LiVO2(OH)2 (#5), (100)-oriented surface; r²SCAN+rVV10; surface energy 0.35 J/m^2
Sr3AsN (#62), (010)-oriented surface; r2SCAN (remark: may be polar); surface energy 0.89 J/m^2
zirconium nickel silicide (ZrNiSi2) (#129), (101)-oriented surface; r2SCAN; surface energy 1.85 J/m^2
intermetallic VIr4Be3 (#59), (212)-oriented surface; r2SCAN; surface energy 2.83 J/m^2
PtRuP8F24 (#35), (111)-oriented surface; r²SCAN+rVV10; surface energy 0.10 J/m^2
TiTa3Si2 (Cmmm), (110) surface; PBEsol; surface energy 2.70 J/m^2
Tl4SeCl2 (I-42d), (310) surface; r²SCAN+rVV10; surface energy 0.32 J/m^2
calcium rhenium oxide (CaRe2O8) (#82), (121)-oriented surface; r2SCAN (remark: perhaps lowered by a distortion); surface energy 0.29 J/m^2
Mg8Zn3GaSe12 (P1), (2-12) surface; r2SCAN; surface energy 0.46 J/m^2
intermetallic Zr2Pb (#194), (21-30)-oriented surface; r2SCAN; surface energy 1.31 J/m^2
barium gallium tin antimonide (Ba2Ga6Sn9Sb2) (#216), (110)-oriented surface; r²SCAN+rVV10 (remark: perhaps lowered by a distortion); surface energy 0.85 J/m^2
ordered In0.5Al0.5Cl2 (#88), (112)-oriented surface; r2SCAN; surface energy 0.08 J/m^2
VReSi4 (P21/m), (210) surface; r2SCAN; surface energy 2.32 J/m^2
ordered CuSiAsSe0.25S0.75 (#160), (11-20)-oriented surface; r2SCAN; surface energy 0.68 J/m^2
L10 FePt (#123), (100)-oriented surface; r2SCAN; surface energy 2.26 J/m^2
BiSc3Ge12Se18 (#148), (01-15)-oriented surface; r²SCAN+rVV10; surface energy 0.45 J/m^2
HfIrZn (Cmcm), (001) surface; r2SCAN; surface energy 1.95 J/m^2
intermetallic Pd3Pb3Bi4 (#63), (021)-oriented surface; r2SCAN (remark: perhaps lowered by a distortion); surface energy 0.53 J/m^2
Li3Ta8Ir8Al3Sn5 (#25), (142)-oriented surface; r2SCAN (remark: may be polar); surface energy 2.34 J/m^2
Ti5AlB8 (P63/mmc), (0001) surface; r2SCAN; surface energy 2.19 J/m^2
rubidium lead molybdenum sulfide (RbPb12MoS14) (#148), (01-12)-oriented surface; r²SCAN+rVV10; surface energy 0.44 J/m^2
bismuth nickel oxide (BiNiO3) (#146), (01-12)-oriented surface; r²SCAN+U (remark: may be polar); surface energy 0.81 J/m^2
niobium germanide (NbGe) (#198), (210)-oriented surface; r2SCAN; surface energy 1.87 J/m^2
calcium scandium oxide (Ca7Sc2O10) (#63), (130)-oriented surface; r2SCAN; surface energy 0.85 J/m^2
zinc gallium nitride (ZnGa11N12) (#157), (10-10)-oriented surface; r2SCAN; surface energy 1.89 J/m^2
intermetallic ScZr3Fe2Al6 (#160), (10-14)-oriented surface; r2SCAN; surface energy 1.94 J/m^2
CsAgZrS3 (Cmcm), (112) surface; r²SCAN+rVV10; surface energy 0.59 J/m^2
intermetallic Cu24Al7Sn (#44), (121)-oriented surface; r2SCAN; surface energy 1.52 J/m^2
Fe2Ga (I4/mmm), (103) surface; r2SCAN; surface energy 1.88 J/m^2
intermetallic TaIrSn (#216), (111)-oriented surface; r2SCAN (remark: may be polar); surface energy 2.10 J/m^2
barium gold oxide (BaAu2O2) (#141), (103)-oriented surface; r2SCAN; surface energy 0.59 J/m^2
ZrVZn4 (F-43m), (111) surface; r2SCAN; surface energy 1.66 J/m^2